DFT-r2SCAN gives C on O's site next to Ti on Hf's site in monoclinic HfO2 in P21/c (charge +2, on the O site with 3 Hf at 2.04 to 2.14 Å) (remark: such values missed their lab check, which had only other elements) a Hf 4f XPS binding energy shift from the pristine host (initial-state approximation, one atom 2.8 Å away from the defect center) of 0.57 eV, a Hf 4f XPS binding energy shift from the pristine host (initial-state approximation, one atom 2.9 Å away from the defect center) of 0.28 eV, a Hf 4f XPS binding energy shift from the pristine host (initial-state approximation, one atom 3.2 Å away from the defect center) of 0.71 eV, a Hf 4f XPS binding energy shift from the pristine host (initial-state approximation, one atom 3.4 Å away from the defect center) of 0.64 eV and a Hf 4f XPS binding energy shift from the pristine host (initial-state approximation, one atom 4.1 Å away from the defect center) of 0.73 eV.